| crystal | symmetry | case | method | remark | result |
|---|---|---|---|---|---|
| wurtzite AlN | P63mc | S on N's site next to a vacancy of N, charge -2 | r²SCAN | such values missed their lab check | mean initial-state N 1s binding energy shift of 2 atoms at 2.7 Å from the defect centre, relative to the pristine crystal -1.50 eV; initial-state N 1s core-level binding energy shift relative to the pristine crystal for an atom 3.4 Å from the defect center -0.99 eV; initial-state N 1s core-level binding energy shift relative to the pristine crystal for an atom 4.0 Å from the defect center -0.80 eV; initial-state N 1s core-level binding energy shift relative to the pristine crystal for an atom 4.1 Å from the defect center -1.06 eV; initial-state N 1s core-level binding energy shift relative to the pristine crystal for an atom 4.2 Å from the defect center -1.46 eV; initial-state N 1s core-level binding energy shift relative to the pristine crystal for an atom 4.3 Å from the defect center -1.39 eV |
| h-boron nitride | P6_3/mmc | H(i)–O(N) center, experimental lattice constants, q = 0 | r²SCAN | such values missed their lab check | mean initial-state N 1s binding energy shift of 2 atoms at 2.2 Å from the defect centre, relative to the pristine crystal -0.54 eV; mean initial-state N 1s binding energy shift of 2 atoms at 2.6 Å from the defect centre, relative to the pristine crystal 0.30 eV; mean initial-state N 1s binding energy shift of 2 atoms at 3.0 Å from the defect centre, relative to the pristine crystal 0.36 eV; initial-state N 1s core-level binding energy shift relative to the pristine crystal for an atom 3.2 Å from the defect center -0.20 eV |